Simulation summary

0.25 ML O(fcc)/Ir(111)-(2×2), surface Ir atom (bonded to O and 9 Ir, and to Ge of the adsorbate; 1.2 Å below the adsorbate-free surface's top heavy atom; one of 3 alike) beside reacted GeCl4 (split into ClGe (on Ir) and 3 × Cl (on Ir)), surface coverage 0.98 nm⁻² / RPBE ΔSCF on r2SCAN+rVV10 geometries (remark: its lab check passed, but had no case like this; other products may be lower) / Ir 4f7/2 XPS peak position on a Fermi-referenced binding-energy scale calibrated with one measured line: 60.68 eV / Ir 4f7/2 chemical shift referenced to the substrate's own Ir 4f7/2 line: -0.12 eV